Relaxed structures from a DFT study of RhF6 adsorbed on Si-terminated MnP-type RhSi(011) (axes b < a < c) precovered with 12.6 H per nm²

They can include metastable forms and reference structures, such as a clean host or a free molecule. Learned potentials proposed many of the starting structures, and made any amorphous part.

A slab (F6H20Rh49Si48, net moment 0.6 μB), relaxed in rev-vdW-DF2 with the first 48 atoms held:
123
Lattice="13.2151 0 0 -5.5688 11.9845 0 0 0 25" pbc="T T F"
Si 12.645 1.027 6
Si 5.431 1.414 6
Si 7.949 4.023 6
Si 0.735 4.41 6
Si 3.253 7.019 6
Si 9.255 7.406 6
Si -1.443 10.016 6
Si 4.559 10.403 6
Rh 10.353 0.718 6.726
Rh 1.421 2.201 6.726
Rh 5.657 3.714 6.726
Rh 9.94 5.197 6.726
Rh 0.961 6.71 6.726
Rh 5.244 8.194 6.726
Rh -3.735 9.707 6.726
Rh 0.548 11.19 6.726
Rh 3.475 0.243 6.992
Rh 7.711 1.756 6.992
Rh -1.221 3.239 6.992
Rh 3.015 4.752 6.992
Rh 7.298 6.235 6.992
Rh -1.681 7.748 6.992
Rh 2.602 9.231 6.992
Rh 6.838 10.744 6.992
Si 3.701 2.543 7.718
Si 9.702 2.93 7.718
Si -0.995 5.539 7.718
Si 5.006 5.926 7.718
Si 7.524 8.535 7.718
Si 0.31 8.922 7.718
Si 2.828 11.531 7.718
Si -4.386 11.918 7.718
Si 0.161 2.173 8.795
Si 6.162 2.559 8.795
Si 8.68 5.169 8.795
Si 1.466 5.556 8.795
Si 3.984 8.165 8.795
Si -3.23 8.552 8.795
Si -0.712 11.161 8.795
Si 5.289 11.548 8.795
Rh 6.848 0.35 9.521
Rh 11.084 1.863 9.521
Rh 2.152 3.346 9.521
Rh 6.388 4.859 9.521
Rh -2.544 6.343 9.521
Rh 1.692 7.856 9.521
Rh 5.975 9.339 9.521
Rh -3.004 10.852 9.521
Rh 4.216 1.369 9.716
Rh -0.473 4.374 9.736
Rh 8.436 2.936 9.774
Rh 3.747 5.922 9.77
Rh 8.052 7.393 9.765
Rh -0.951 8.91 9.773
Rh 3.359 10.381 9.765
Rh 7.561 11.921 9.763
Si 9.103 0.729 10.429
Si 1.95 1.087 10.418
Si 4.419 3.688 10.438
Si 10.47 4.076 10.401
Si 5.776 7.069 10.437
Si 8.226 9.726 10.435
Si 1.083 10.065 10.437
Si -0.277 6.679 10.473
Si 5.585 0.299 11.648
Si 0.878 3.306 11.641
Si 9.377 6.306 11.628
Si 11.534 0.683 11.657
Si 6.845 3.719 11.684
Si 2.166 6.696 11.661
Si 4.704 9.278 11.668
Si -2.547 9.683 11.655
Rh 3.26 0.023 12.214
Rh 7.557 1.491 12.249
Rh 11.765 2.996 12.218
Rh 2.888 4.471 12.221
Rh 7.086 6.016 12.272
Rh -1.843 7.463 12.289
Rh 2.382 8.998 12.293
Rh 6.695 10.461 12.271
Rh 0.586 1.006 12.376
Rh 4.906 2.497 12.363
Rh 9.117 3.993 12.383
Rh 0.214 5.494 12.428
Rh 4.416 6.975 12.396
Rh 8.707 8.465 12.393
Rh -0.292 9.982 12.394
Rh 4.004 11.448 12.386
Si 2.631 2.208 13.25
Si -2.084 5.179 13.168
Si 0.397 7.838 13.219
Si 9.784 1.831 13.294
Si 5.104 4.809 13.286
Si 6.472 8.176 13.317
Si -4.291 10.84 13.292
Si 1.771 11.193 13.301
H 7.245 1.702 13.793
H -1.21 2.909 13.78
H 2.723 4.651 13.782
H 7.27 5.931 13.842
H -2.087 7.677 13.834
H 6.539 10.636 13.835
H -2.075 11.946 13.778
H 0.646 1.36 13.933
H 9.089 4.332 13.944
H 2.594 8.904 13.86
H 4.484 7.32 13.952
H 8.973 8.622 13.96
H -0.281 10.292 13.959
H 4.276 11.583 13.955
F 0.636 4.726 14.545
H 2.578 2.28 14.74
H 9.968 1.751 14.771
H 5.288 4.601 14.755
F -2.107 5.319 14.832
H 6.307 8.302 14.794
H -4.088 10.752 14.767
H 1.586 11.32 14.775
F 0.481 7.623 14.868
Rh -0.246 5.802 15.96
F -0.718 4.226 16.845
F 1.379 6.033 16.845
F -1.221 6.927 17.109

A slab (F6H20Rh49Si48, net moment 0.6 μB), relaxed in rev-vdW-DF2 with the first 48 atoms held:
123
Lattice="13.2151 0 0 -5.5688 11.9845 0 0 0 25" pbc="T T F"
Si 12.645 1.027 6
Si 5.431 1.414 6
Si 7.949 4.023 6
Si 0.735 4.41 6
Si 3.253 7.019 6
Si 9.255 7.406 6
Si -1.443 10.016 6
Si 4.559 10.403 6
Rh 10.353 0.718 6.726
Rh 1.421 2.201 6.726
Rh 5.657 3.714 6.726
Rh 9.94 5.197 6.726
Rh 0.961 6.71 6.726
Rh 5.244 8.194 6.726
Rh -3.735 9.707 6.726
Rh 0.548 11.19 6.726
Rh 3.475 0.243 6.992
Rh 7.711 1.756 6.992
Rh -1.221 3.239 6.992
Rh 3.015 4.752 6.992
Rh 7.298 6.235 6.992
Rh -1.681 7.748 6.992
Rh 2.602 9.231 6.992
Rh 6.838 10.744 6.992
Si 3.701 2.543 7.718
Si 9.702 2.93 7.718
Si -0.995 5.539 7.718
Si 5.006 5.926 7.718
Si 7.524 8.535 7.718
Si 0.31 8.922 7.718
Si 2.828 11.531 7.718
Si -4.386 11.918 7.718
Si 0.161 2.173 8.795
Si 6.162 2.559 8.795
Si 8.68 5.169 8.795
Si 1.466 5.556 8.795
Si 3.984 8.165 8.795
Si -3.23 8.552 8.795
Si -0.712 11.161 8.795
Si 5.289 11.548 8.795
Rh 6.848 0.35 9.521
Rh 11.084 1.863 9.521
Rh 2.152 3.346 9.521
Rh 6.388 4.859 9.521
Rh -2.544 6.343 9.521
Rh 1.692 7.856 9.521
Rh 5.975 9.339 9.521
Rh -3.004 10.852 9.521
Rh 4.216 1.369 9.717
Rh -0.473 4.374 9.736
Rh 8.436 2.936 9.774
Rh 3.747 5.922 9.77
Rh 8.052 7.393 9.765
Rh -0.951 8.909 9.773
Rh 3.359 10.38 9.765
Rh 7.561 11.921 9.763
Si 9.104 0.729 10.428
Si 1.95 1.087 10.418
Si 4.419 3.689 10.438
Si 10.47 4.076 10.401
Si 5.776 7.069 10.437
Si 8.226 9.726 10.435
Si 1.083 10.064 10.437
Si -0.276 6.679 10.472
Si 5.584 0.3 11.648
Si 0.877 3.306 11.641
Si 9.377 6.307 11.628
Si 11.534 0.683 11.657
Si 6.844 3.72 11.684
Si 2.166 6.696 11.661
Si 4.704 9.278 11.669
Si -2.548 9.683 11.655
Rh 3.26 0.023 12.215
Rh 7.557 1.492 12.248
Rh 11.765 2.996 12.218
Rh 2.889 4.471 12.22
Rh 7.086 6.016 12.274
Rh -1.842 7.463 12.288
Rh 2.382 8.998 12.294
Rh 6.695 10.462 12.272
Rh 0.586 1.006 12.376
Rh 4.906 2.498 12.363
Rh 9.117 3.995 12.383
Rh 0.214 5.494 12.428
Rh 4.416 6.976 12.396
Rh 8.706 8.465 12.394
Rh -0.291 9.983 12.394
Rh 4.004 11.448 12.386
Si 2.631 2.209 13.25
Si -2.084 5.179 13.169
Si 0.398 7.837 13.218
Si 9.783 1.829 13.293
Si 5.104 4.809 13.286
Si 6.473 8.177 13.318
Si -4.291 10.839 13.292
Si 1.772 11.193 13.302
H 7.241 1.706 13.79
H -1.211 2.906 13.779
H 2.727 4.656 13.782
H 7.269 5.93 13.844
H -2.088 7.678 13.833
H 6.539 10.637 13.835
H -2.076 11.947 13.779
H 0.649 1.36 13.933
H 9.09 4.339 13.944
H 2.595 8.905 13.861
H 4.486 7.325 13.952
H 8.969 8.614 13.962
H -0.276 10.299 13.958
H 4.275 11.579 13.955
F 0.633 4.72 14.545
H 2.579 2.28 14.741
H 9.968 1.751 14.77
H 5.287 4.603 14.756
F -2.106 5.32 14.833
H 6.306 8.304 14.795
H -4.086 10.751 14.766
H 1.587 11.323 14.775
F 0.48 7.622 14.867
Rh -0.242 5.801 15.961
F -0.714 4.228 16.85
F 1.387 6.029 16.84
F -1.21 6.931 17.113

A slab (F6H20Rh49Si48, net moment 0.6 μB), relaxed in rev-vdW-DF2 with the first 48 atoms held:
123
Lattice="13.2151 0 0 -5.5688 11.9845 0 0 0 25" pbc="T T F"
Si 12.645 1.027 6
Si 5.431 1.414 6
Si 7.949 4.023 6
Si 0.735 4.41 6
Si 3.253 7.019 6
Si 9.255 7.406 6
Si -1.443 10.016 6
Si 4.559 10.403 6
Rh 10.353 0.718 6.726
Rh 1.421 2.201 6.726
Rh 5.657 3.714 6.726
Rh 9.94 5.197 6.726
Rh 0.961 6.71 6.726
Rh 5.244 8.194 6.726
Rh -3.735 9.707 6.726
Rh 0.548 11.19 6.726
Rh 3.475 0.243 6.992
Rh 7.711 1.756 6.992
Rh -1.221 3.239 6.992
Rh 3.015 4.752 6.992
Rh 7.298 6.235 6.992
Rh -1.681 7.748 6.992
Rh 2.602 9.231 6.992
Rh 6.838 10.744 6.992
Si 3.701 2.543 7.718
Si 9.702 2.93 7.718
Si -0.995 5.539 7.718
Si 5.006 5.926 7.718
Si 7.524 8.535 7.718
Si 0.31 8.922 7.718
Si 2.828 11.531 7.718
Si -4.386 11.918 7.718
Si 0.161 2.173 8.795
Si 6.162 2.559 8.795
Si 8.68 5.169 8.795
Si 1.466 5.556 8.795
Si 3.984 8.165 8.795
Si -3.23 8.552 8.795
Si -0.712 11.161 8.795
Si 5.289 11.548 8.795
Rh 6.848 0.35 9.521
Rh 11.084 1.863 9.521
Rh 2.152 3.346 9.521
Rh 6.388 4.859 9.521
Rh -2.544 6.343 9.521
Rh 1.692 7.856 9.521
Rh 5.975 9.339 9.521
Rh -3.004 10.852 9.521
Rh 8.419 2.902 9.721
Rh -0.483 4.372 9.748
Rh 8.047 7.379 9.735
Rh 4.234 1.395 9.761
Rh 3.742 5.931 9.762
Rh -0.954 8.908 9.803
Rh 3.361 10.384 9.766
Rh 7.571 11.915 9.774
Si 9.119 0.728 10.42
Si 4.418 3.726 10.415
Si 10.436 4.062 10.432
Si 5.776 7.076 10.407
Si 8.24 9.704 10.44
Si 1.087 10.065 10.447
Si 1.96 1.082 10.451
Si -0.288 6.673 10.487
Si 6.871 3.697 11.64
Si 9.427 6.317 11.627
Si -2.51 9.748 11.649
Si 5.588 0.286 11.663
Si 11.566 0.676 11.65
Si 0.888 3.304 11.658
Si 2.168 6.704 11.655
Si 4.718 9.289 11.653
Rh 7.598 1.489 12.212
Rh 11.777 2.991 12.237
Rh 2.9 4.484 12.206
Rh 7.12 6.005 12.206
Rh 3.277 0.04 12.29
Rh 2.41 9.003 12.301
Rh 6.714 10.441 12.289
Rh 0.598 0.995 12.405
Rh 4.906 2.465 12.375
Rh 9.162 4.038 12.376
Rh 0.215 5.51 12.447
Rh 4.434 6.982 12.37
Rh -1.819 7.506 12.446
Rh 8.746 8.495 12.391
Rh -0.259 9.985 12.426
Rh 4.027 11.453 12.387
Si -2.074 5.162 13.203
Si 9.821 1.829 13.258
Si 2.659 2.224 13.306
Si 5.12 4.827 13.27
Si 0.471 7.848 13.255
Si 6.467 8.156 13.268
Si -4.27 10.831 13.316
Si 1.798 11.196 13.308
H -3.077 8.206 13.441
H 7.486 5.788 13.743
H 7.424 1.665 13.777
H -1.155 2.885 13.789
H 2.745 4.66 13.771
H 5.15 2.618 13.945
H 4.525 7.367 13.92
H 2.654 8.93 13.865
H 6.546 10.618 13.85
H -2.105 11.96 13.859
H 0.643 1.294 13.973
H -1.741 7.639 14.016
H -0.303 10.272 13.998
H 4.298 11.595 13.956
F 0.633 4.69 14.549
H 9.922 1.799 14.749
H 5.305 4.751 14.747
H 2.496 2.363 14.778
H 6.416 8.223 14.762
H -4.059 10.647 14.785
H 1.62 11.347 14.78
F -2.13 5.29 14.865
F 0.598 7.593 14.895
Rh -0.217 5.778 15.978
F 1.422 5.969 16.846
F -0.723 4.214 16.863
F -1.161 6.935 17.125

A slab (F6H20Rh49Si48, net moment 0.6 μB), relaxed in rev-vdW-DF2 with the first 48 atoms held:
123
Lattice="13.2151 0 0 -5.5688 11.9845 0 0 0 25" pbc="T T F"
Si 12.645 1.027 6
Si 5.431 1.414 6
Si 7.949 4.023 6
Si 0.735 4.41 6
Si 3.253 7.019 6
Si 9.255 7.406 6
Si -1.443 10.016 6
Si 4.559 10.403 6
Rh 10.353 0.718 6.726
Rh 1.421 2.201 6.726
Rh 5.657 3.714 6.726
Rh 9.94 5.197 6.726
Rh 0.961 6.71 6.726
Rh 5.244 8.194 6.726
Rh -3.735 9.707 6.726
Rh 0.548 11.19 6.726
Rh 3.475 0.243 6.992
Rh 7.711 1.756 6.992
Rh -1.221 3.239 6.992
Rh 3.015 4.752 6.992
Rh 7.298 6.235 6.992
Rh -1.681 7.748 6.992
Rh 2.602 9.231 6.992
Rh 6.838 10.744 6.992
Si 3.701 2.543 7.718
Si 9.702 2.93 7.718
Si -0.995 5.539 7.718
Si 5.006 5.926 7.718
Si 7.524 8.535 7.718
Si 0.31 8.922 7.718
Si 2.828 11.531 7.718
Si -4.386 11.918 7.718
Si 0.161 2.173 8.795
Si 6.162 2.559 8.795
Si 8.68 5.169 8.795
Si 1.466 5.556 8.795
Si 3.984 8.165 8.795
Si -3.23 8.552 8.795
Si -0.712 11.161 8.795
Si 5.289 11.548 8.795
Rh 6.848 0.35 9.521
Rh 11.084 1.863 9.521
Rh 2.152 3.346 9.521
Rh 6.388 4.859 9.521
Rh -2.544 6.343 9.521
Rh 1.692 7.856 9.521
Rh 5.975 9.339 9.521
Rh -3.004 10.852 9.521
Rh -0.472 4.371 9.735
Rh -0.966 8.885 9.733
Rh 4.236 1.396 9.769
Rh 8.437 2.931 9.767
Rh 3.746 5.932 9.764
Rh 8.053 7.391 9.763
Rh 3.349 10.381 9.775
Rh 7.562 11.92 9.762
Si 9.105 0.727 10.444
Si 1.954 1.081 10.423
Si 4.419 3.726 10.408
Si 10.47 4.073 10.405
Si 5.782 7.069 10.437
Si 8.229 9.726 10.438
Si -0.265 6.674 10.456
Si 1.051 10.047 10.461
Si 0.887 3.292 11.648
Si 9.367 6.29 11.625
Si 2.172 6.692 11.649
Si -2.527 9.69 11.647
Si 5.618 0.29 11.677
Si 11.535 0.678 11.663
Si 6.868 3.704 11.659
Si 4.705 9.291 11.667
Rh 3.287 0.004 12.23
Rh 11.777 2.993 12.216
Rh 2.901 4.466 12.202
Rh -1.826 7.467 12.233
Rh 7.588 1.493 12.269
Rh 7.075 5.996 12.291
Rh 2.389 8.987 12.322
Rh 6.704 10.457 12.276
Rh 0.594 0.994 12.376
Rh 4.908 2.465 12.366
Rh 9.127 3.989 12.395
Rh 0.22 5.486 12.419
Rh 4.421 6.99 12.383
Rh 8.718 8.454 12.388
Rh -0.249 10.008 12.386
Rh 4.003 11.444 12.411
Si -2.074 5.181 13.156
Si 0.417 7.825 13.178
Si 9.811 1.835 13.309
Si 2.651 2.181 13.278
Si 5.088 4.82 13.302
Si 6.483 8.176 13.317
Si -4.272 10.834 13.29
Si 1.768 11.189 13.311
H 7.415 1.63 13.836
H -1.19 2.902 13.776
H 2.74 4.625 13.77
H -2.077 7.697 13.779
H 6.547 10.634 13.838
H -1.955 11.806 13.775
H 0.646 1.333 13.936
H 5.24 2.755 13.902
H 7.283 5.93 13.857
H 4.513 7.398 13.923
H 2.626 8.881 13.882
H 9.061 4.258 13.971
H 8.978 8.617 13.955
H 4.222 11.534 13.992
F 0.644 4.761 14.546
H 10.015 1.738 14.781
H 2.532 2.299 14.759
H 5.219 4.758 14.787
F -2.11 5.342 14.816
F 0.433 7.659 14.838
H 6.322 8.302 14.795
H -4.075 10.736 14.764
H 1.465 11.3 14.77
Rh -0.257 5.84 15.948
F -0.711 4.266 16.846
F 1.366 6.095 16.832
F -1.242 6.965 17.09
